DFT results

LaAlGe2 in Cmcm, (001) surface, 11.8 Å film / r2SCAN+SOC (remark: doubtful: it includes the strain energy of another functional's geometry) / surface energy 0.55 J/m²
CoAuSn4 intermetallic in P4/mmm, no. 123, (101)-oriented surface, 14.8 Å thick film / BEEF-vdW (remark: doubtful: it includes the strain energy of another functional's geometry) / surface energy 0.40 J/m²
iridium indium oxide IrIn2O6 in Pnnm, no. 58, (100)-oriented surface, 10.0 Å thick film / HISS+SOC (remark: doubtful: it includes the strain energy of another functional's geometry) / surface energy 0.80 J/m²
lanthanum lutetium scandium oxide La2LuScO6 in P3m1, no. 156, (11-20)-oriented surface, 3.7 Å thick film / SevenNet-l3i5+D3(BJ) (machine-learned potential) / surface energy 0.88 J/m²
Ti6In2N in P-3m1, (10-10) surface, 15.3 Å film / PET-OMat-S (machine-learned potential) / surface energy 1.45 J/m²
KBa2BiO5 in Immm, (100) surface, 8.6 Å film / vdW-DF3-opt2 (remark: doubtful: it includes the strain energy of another functional's geometry) / surface energy 0.60 J/m²
Hf2Rh2Au intermetallic in P4/mbm, no. 127, (100)-oriented surface, 11.0 Å thick film / PET-OMat-S (machine-learned potential) / surface energy 1.61 J/m²
LaRhGe in I41md, (110) surface, 6.1 Å film / BEEF-vdW (remark: doubtful: it includes the strain energy of another functional's geometry) / surface energy 0.98 J/m²